DFT results

compound, space group, system, theory, remark, result
Ni impurity at the Σ5 (210)[001] symmetric tilt grain boundary in face-centered cubic Rh, -, one solute atom per 0.81 nm², r²SCAN, only its sign was checked against measurements; the host has moments that may be an artifact, "ΔW_sep per solute atom (Rice-Wang), as-cleaved solute site, negative for embrittlement 0.10 eV; segregation-induced change in ideal work of fracture per unit area, solute staying at its as-cleaved site 0.02 J/m^2"
β-Ga2O3, C2/m, "C on O's site next to interstitial H, charge +3, on the O site with 3 Ga at 1.84 to 1.94 Å", r²SCAN, "such values missed their lab check, which had only other elements", "defect-induced change in the 2p binding energy of one gallium atom 2.1 Å from the center of the defect (initial-state model, relative to the perfect crystal) 0.92 eV; initial-state EB(defective) − EB(pristine) for Ga 2p, averaged over 2 atoms 2.6 Å from the defect center 1.50 eV; initial-state EB(defective) − EB(pristine) for Ga 2p, averaged over 2 atoms 2.8 Å from the defect center 1.26 eV; defect-induced change in the 2p binding energy of one gallium atom 3.3 Å from the center of the defect (initial-state model, relative to the perfect crystal) 1.54 eV"
an isolated pair of neutral K and Bi atoms, -, "lowest electronic state found, relative to the separate atoms", scalar-relativistic PBE0, not checked against measurements, interaction energy at a separation of 0.3 Å 9057.9 eV; interaction energy at a separation of 0.35 Å 6111.1 eV; interaction energy at a separation of 0.4 Å 4233.3 eV; interaction energy at a separation of 0.45 Å 3010.9 eV; interaction energy at a separation of 0.5 Å 2205.7 eV; interaction energy at a separation of 0.6 Å 1265.4 eV
4-layer stack of BN in Ab Ca Bc Cb stacking, -, "sites lettered from the bottom, anions in capitals", r2SCAN+rVV10, -, in-plane lattice constant held at the single-layer value 2.498 angstrom